- In2ZnSeS3 (Cm, monoclinic): SevenNet-0 (machine-learned potential) volume 26.2 Å³/atom
- MoTiN (P31m, trigonal): PBEsol volume 11.8 Å³/atom
- ordered Si0.5Ge0.5 (Cm, monoclinic), at 3 GPa: r2SCAN lowest Γ-point phonon frequency excluding acoustic modes (imaginary reported as negative) 96.04 1/cm
- NbLa2AsO8 (I-4m2, tetragonal), +1% biaxial strain in the (100) plane: r2SCAN volume 16.0 Å³/atom
- potassium chromite (KCrO2) (Cmcm, orthorhombic): DD-r2SCANH total magnetic moment per atom 0.00 μB per atom
- Ga4MgP4S (R3m, rhombohedral): PBEsol electron effective mass 0.18 m0
- IrRu (P-6m2, hexagonal): PBEsol+DMFT largest long-lived d-shell local moment in the paramagnetic state 0.109 μ_B, largest equal-time local magnetic moment of any d shell 1.591 μ_B, m*/m_band 1.114
- Al2ZrZn3Ir6 (Immm, orthorhombic), +1.5% biaxial strain in the (100) plane: r2SCAN+SOC density of states N(E) averaged over approximately EF ± 0.4 eV 0.240 states/eV per atom